Computed values

Formula, Space group, System, Method, Remark, Result
PH3 + chlorinated monoclinic HfO2(-111) system with 2.3 terminal and 6.9 bridging Cl per nm², -, "adsorbed without dissociation, 0.76/nm²", ωB97M-V//r2SCAN+rVV10, not checked against measurements, ΔE_ads (negative means binding) -0.27 eV
exchange reaction CoCl2(g) + AlH3(g) → CoHCl(g) + AlH2Cl(g), -, -, ωB97M-V//ωB97X-D3(BJ), not checked against measurements, "ΔrH(298 K) -7.1 kJ mol⁻¹; ΔG_rxn (100 °C, 1 bar) -14.7 kJ mol⁻¹; ΔG_rxn (200 °C, 1 bar) -17.4 kJ mol⁻¹; ΔG_rxn (300 °C, 1 bar) -20.3 kJ mol⁻¹; ΔG_rxn (400 °C, 1 bar) -23.3 kJ mol⁻¹"
zinc-blende GaAs, F-43m, "Pt on Ga's site, net spin 1 μB at charge 0 and 0 μB at charge -1", HSE06, the spin is unsure; a lower electronic state was found; such values missed their lab check, "lattice relaxation energy in charge state 0, starting from the relaxed structure of charge state -1 0.19 eV; S (q = 0, from the q = -1 geometry) 18; effective harmonic phonon energy of the q = 0 potential energy curve in the 0/-1 configuration coordinate diagram 10 meV; lattice relaxation energy in charge state -1, starting from the relaxed structure of charge state 0 0.15 eV; S (q = -1, from the q = 0 geometry) 16; effective harmonic phonon energy of the q = -1 potential energy curve in the 0/-1 configuration coordinate diagram 9 meV"
free-standing (110) slab of tetragonal (P42/nmc) Hf0.5Zr0.5O2 with 6 cation layers, -, "indices for lattice parameters 3.6, 3.6 and 5.2 Å, cation planes alternately Hf and Zr, ε_biaxial = -1.5%, pristine surfaces", r2SCAN+rVV10, not checked against measurements; it may have no barrier to the lower form; only metastable, surface stress along the 4.99 Å cell edge (tensile positive) 4.72 N/m; surface stress τ transverse to the 4.99 Å unit-cell edge (τ > 0 tensile) 6.26 N/m; surface shear stress magnitude along the 4.99 Å cell vector 0.03 N/m
alpha-quartz SiO2, P3221, "B on Si's site, charge 0, spin 1/2, about C1 symmetry, nucleus: Si with 4 O at 1.61 Å, 4.14 Å from the atom with the most spin", PBEsol on HSE06 geometries, -, ∫(ρ↑ − ρ↓) dV over the atom's Voronoi cell 0.001 electrons
reaction of the F⁻ anion with SiF3–OSi(OSiH3)3 (model compound for SiO2) that cleaves the Si–O linkage in water, -, "3 additional explicit water molecules, 1 M etchant, associative mechanism", ωB97M-V/C-PCM//B3LYP-D4, this method missed its lab check, "Gibbs free energy of association of the separated reactants into the reactant complex at 25 °C 26.6 kJ mol⁻¹; relative Gibbs energy of intermediate 1 (adduct, 25 °C, separated reactants = 0) -39.9 kJ mol⁻¹; relative free energy of TS2 at 25 °C (Si-O bond formation, separated reactants taken as zero) -22.2 kJ mol⁻¹; relative Gibbs energy of the adduct INT2 (25 °C, separated reactants as zero) -42.9 kJ mol⁻¹; Gibbs free energy of TS3 (3 H transfers) relative to the separated reactants at 25 °C 0.3 kJ mol⁻¹; free energy of adduct intermediate IM3 with respect to the isolated reactants at 25 °C -19.3 kJ mol⁻¹"
oxidative attack of Cl2 on the Si–Ge bond of the Si(GeH3)(OH)2–GeH3 cluster model of SiGe in water, -, "concerted oxidation with 3 additional explicit waters, etchant concentration 1 mol L⁻¹", r2SCAN-D4/SMD//B3LYP-D4, this method missed its lab check; ωB97M-V's barriers for Ge and SiGe are far above those from measured etch rates, maximum Gibbs energy rise from the reactants or any minimum to a later transition state at 25 °C 41.1 kJ mol⁻¹; log10 of the per-bond transition state theory rate in s⁻¹ at 25 °C in 1 M etchant 5.6
a-GaZnO (Ga:Zn = 5:1), -, "O atom (neighbours Ga at 1.85 Å (which has 4 O), Ga at 1.86 Å (4 O), Ga at 1.92 Å (4 O); 2.78 Å from the defect) at an O vacancy holding one H (charge +1; as H on metal; the missing O was bonded to 2 Ga and 2 Zn; nearest metals Ga at 1.9 Å, Zn at 2.0 Å, Zn at 2.3 Å, Ga at 2.4 Å and Ga at 3.2 Å)", LAK ΔSCF on r2SCAN geometries, "not checked against measurements; a learned potential made the glass; without the cell's charged background, about 0.2 eV higher per unit of positive charge", core-electron binding energy shift ΔCEBE of O 1s from the O mean in the defect-free film 1.10 eV
CH3NHCH2CH2N(CH3)CH3 adsorbed on Si-terminated CoSi2(111), -, -, r2SCAN+rVV10//rev-vdW-DF2, the same calculation in rev-vdW-DF2 missed its lab check, binding energy to the surface (negative if bound) -2.05 eV; E_f [CH4(g)/NH3(g)/H2(g) reference] 3.56 eV
CH3C(CH)OH adsorbed on Ir(111), -, -, r2SCAN+rVV10//rev-vdW-DF2, "the same calculation in rev-vdW-DF2 missed its lab check; some starts fell apart, so it may be short-lived", E_f [CH4(g)/H2O(g)/H2(g) reference] 2.27 eV
"Ge(100)-(2×1) with 0.5 ML OH and 0.5 ML H (one of each on every dimer, OH all on one side of the row)", -, "band of the antisymmetric C-H stretch of CH3 bonded to N (the higher in wavenumber of 2 such; 3 modes per cell) at the reacting site after the step O-H* + Hf(NMe2)4 → O-Hf(NMe2)3* + HNMe2, slab model with a cell area of 1.3 nm²", PBEsol, "not checked against measurements; the product may have lower forms; rough, from few k-points", per-cell infrared absorption intensity summed over x and y in the surface plane 45 km/mol
gas-phase dissociation MeOH → OCH3 + H, -, parent molecule: methanol, B2GP-PLYP-D3(BJ)//ωB97X-D3(BJ), not checked against measurements, bond dissociation energy (BDE) at 0 K 4.33 eV
transition state in the aqueous cleavage of the Si-Si bond of SiH3-SiH3 (a cluster model of silicon) by H3PO4, -, "3 further explicit waters, etchant at 1 mol/L, direct path with no adduct; at this point: Si-O forms, Si-Si breaks and 2 H transfers", B3LYP-D4/C-PCM, -, length of the Si–Si bond to the leaving group 3.128 Å; imag. freq. (abs. value) 177 cm-1; length of the forming Si–O bond 1.735 Å; attack angle relative to the bond to the leaving group 173 °
CHCCHCCH adsorbed on Ru(0001), -, -, r2SCAN+rVV10//rev-vdW-DF2, the same calculation in rev-vdW-DF2 missed its lab check, E_form using CH4 gas and H2 gas as references 4.96 eV
low-density amorphous InGaZnO4 (4.75 g/cm³), -, "O atom (bonded to 1 Ga and 2 Zn at 1.81 to 1.99 Å), quenched sample no. 3, free of defects", r2SCAN, such values missed their lab check; a learned potential made the glass, NQCC C_Q for ¹⁷O 5.63 MHz; electric-field-gradient (EFG) asymmetry η 0.27
diamond cubic elemental silicon, Fd-3m, "substitutional Se impurity adjacent to a substitutional Se impurity, spin magnetic moments of 0 and 1 μB in charge states +2 and +1, respectively", DD-r2SCAN, such values missed their lab check, "photon energy of vertical emission on electron capture at charge +2, if radiative 0.44 eV; vertical optical ionization energy, electron to the conduction band, initial charge state +1 0.49 eV; vertical emission energy for radiative hole capture at charge state +1 0.66 eV; Franck-Condon photoionization energy for hole release from charge +2 0.71 eV"
interstitial O2 molecule in a-InGaZnO of composition In:Ga:Zn = 1:3:6, -, "charge -1, as a superoxide ion, with O bonded to Ga at 2.06 Å, Zn at 2.27 Å, and O bonded to Zn at 2.05 Å", r2SCAN, a learned potential made the glass, "O–O bond length 1.331 Å; highest local vibrational mode frequency of the defect (harmonic, frozen host) 1144 cm-1; average Bader charge of those O atoms -0.40 e"
V_O in a-Ga-Zn-O (Ga:Zn = 1:5), -, "150-atom supercell, sample 1, EF at the CBM, referenced to ½O2", HSE06, a learned potential made the glass; not checked against measurements; corrected for the glass's own relaxation, "defect formation energy at the lowest-energy site, q = +2 2.79 eV"
MoO2(CH3)F + H → MoO2F + CH4 reaction with all species adsorbed on Mo(110), -, -, harmonic transition-state theory on optB88-vdW//rev-vdW-DF2, "the same calculation in rev-vdW-DF2 missed its lab check on barriers; the saddle is only one stage's, and another may be higher; DFT didn't follow the whole path", "log10 of the forward rate coefficient in s⁻¹ per surface site at 200 °C, for unit coverages of the reactants 5.9; log10 of the forward rate coefficient in s⁻¹ per surface site at 300 °C, for unit coverages of the reactants 7.3; log10 of the forward rate coefficient in s⁻¹ per surface site at 400 °C, for unit coverages of the reactants 8.3; log10 of the reverse reaction rate per site in s⁻¹ at unit coverages and 300 °C 5.1"
Si_Al at the 180° (21-30) domain wall in wurtzite AlN, -, "kinked IDB* (one kink per 2½ cells) advancing by kink motion, +2% biaxial strain in the plane normal to the polar axis, defect charge +1, wall area per defect 82 Å²", PBEsol on r2SCAN+rVV10 geometries, "not checked against measurements; uncorrected for its images' field, which can attract the wall", "barrier to the wall stepping through the defect in the more favorable direction 1.283 eV; Ea for the wall step through the defect, harder direction 1.284 eV; overall activation energy for the domain wall to cross the defect, easier direction 1.314 eV; Ea for domain-wall motion past the defect (overall, hard direction) 1.369 eV"
gas-phase reaction Zr(MeCp)(OMe)3 → Zr(MeCp)(OMe)2 + OMe, -, -, ωB97M(2)//PBE0-D3(BJ), not checked against measurements, bond dissociation energy at 298 K (as an enthalpy) 444.4 kJ mol⁻¹
adsorbed Ta(CH2)(CH3)2Cl2 on Si-terminated TaSi2(10-12), -, -, r2SCAN+rVV10//rev-vdW-DF2, the same calculation in rev-vdW-DF2 missed its lab check, "formation energy taking Ta(s), CH4(g), HCl(g) and H2(g) as the reference states -0.79 eV"
amorphous In-Ga oxide (In:Ga = 1:2), -, "Ga atom (neighbours O at 1.79, 1.88 and 1.89 Å; nearest metal Ga at 2.73 Å; 2.04 Å from the defect) with the most spin in its sphere at an O vacancy (charge +1; the missing O was bonded to 3 Ga; nearest metals Ga at 1.8 Å, Ga at 2.0 Å, Ga at 2.2 Å, In at 3.3 Å and Ga at 3.4 Å)", HSE06 on r2SCAN geometries, not checked against measurements; a learned potential made the glass; this method's Ga and In couplings were 30 to 70% too small in two measured radicals; the isotropic part lacks core polarization; this form is never the stable one in HSE06, ⁶⁹Ga isotropic HFC constant 1628 MHz; ⁶⁹Ga principal HFCC (smallest in magnitude) 1560 MHz; ⁶⁹Ga hyperfine coupling Ayy (intermediate-magnitude principal value) 1563 MHz; ⁶⁹Ga hyperfine tensor eigenvalue of greatest magnitude 1760 MHz
anatase titanium(IV) oxide, -, Mo interstitial, HSE06, this charge state isn't settled, "nearest-neighbour distance dNN of Mo (neighbour: O), charge +6 1.75 Å; nearest-neighbour distance dNN of Mo (neighbour: O), charge +5 1.75 Å; nearest-neighbour distance dNN of Mo (neighbour: O), charge +4 1.88 Å; nearest-neighbour distance dNN of Mo (neighbour: O), charge +3 1.89 Å; nearest-neighbour distance dNN of Mo (neighbour: O), charge +2 1.95 Å"
carbon, Fd-3m, "substitutional As impurity adjacent to a substitutional N impurity, lowest formation energy configuration for each q", HSE06, -, "Ω_rel at q = 0 12.2 Å^3; lowest (most negative or least positive) strain derivative of the formation energy among defect orientations, (001) biaxial tension, q = 0 -775 meV/%; (dE_f/dε_∥)_max over orientations, (001) biaxial strain, tension positive, q = 0 -340 meV/%; minimum ∂E_form/∂ε over orientations, uniaxial tension along [110] with lateral relaxation, charge state 0 -505 meV/%; strain derivative of the defect formation energy for uniaxial stress along [110] (tensile strain positive), charge state 0, maximum over defect orientations -85 meV/%"
cleavage of adsorbed SiCl2F into adsorbed SiCl2 and one F adatom on the Si-terminated (021) face of TiSi2 in the C49 structure (lattice constants ordered a < c < b), -, -, rev-vdW-DF2, not checked against measurements, reaction energy at infinite separation of the adsorbed species -0.04 eV
reactant complex of the gas-phase oxidative addition MoCp(CO)(NO) + NH3 → MoH(NH2)Cp(CO)(NO), -, in the singlet electronic state, ωB97X-D3(BJ), -, net charge of the first reactant fragment from Hirshfeld population analysis -0.24 e
an isolated pair of neutral Kr and Mo atoms, -, "lowest electronic state found, head-on collision, by centre-of-mass energy", scalar-relativistic ωB97M-V, not checked against measurements, distance of closest approach at 1 eV 2.443 Å; distance of closest approach at 3 eV 2.094 Å; distance of closest approach at 10 eV 1.756 Å; distance of closest approach at 30 eV 1.470 Å; distance of closest approach at 100 eV 1.163 Å; distance of closest approach at 300 eV 0.900 Å
scandium trialuminide, Pm-3m, "Al vacancy (V(Al)) diffusion, matrix self-diffusion", optB86b-vdW on r2SCAN geometries, not checked against measurements; activation energies built on it missed their lab check, Em (3D) 0.93 eV
4H-carborundum, P63mc, "H interstitial, 4H polytype, +1 charge state, defect concentration 1×10²⁰ cm⁻³, free-carrier scattering neglected, directionally averaged", PBEsol (partly with r2SCAN force constants) + T-matrix and Boltzmann transport, "the same calculation in r2SCAN missed its lab check on dopants that give free carriers; the defect's scattering is probably a little low; rough, as an atom is too loosely held to be harmonic; rough, as it relaxed to another structure than r2SCAN's; that move may be an artifact of one k-point; rough, as its distortion may be an artifact of one k-point", reduction in lattice thermal conductivity at room temperature 31 %; 300 K thermal resistivity rise due to defects 1.1 m K/kW
amorphous 4:2:3 indium-gallium-zinc oxide, -, "In atom (bonded to 5 O; 3.60 Å from the defect) at interstitial H (charge +1; as a hydroxyl; nearest metals Zn at 2.2 Å, Zn at 2.6 Å, In at 2.6 Å, In at 2.7 Å and In at 2.8 Å)", HSE06 on r2SCAN geometries, "such values missed their lab check, which had only other elements; a learned potential made the glass", ¹¹⁵In NMR quadrupolar coupling parameter C_Q -167 MHz
Mo(NH2)(CO)3* dissociation to Mo(NH)(CO)3* and H* on the Mo/N termination of β-Mo2N(001), -, -, harmonic transition-state theory on RPBE//rev-vdW-DF2, -, log10(kf/s⁻¹) at 200 °C 2.0; log10(kf/s⁻¹) at 300 °C 4.0; log10(kf/s⁻¹) at 400 °C 5.4; log10 of the reverse reaction rate per site in s⁻¹ at unit coverages and 300 °C 2.4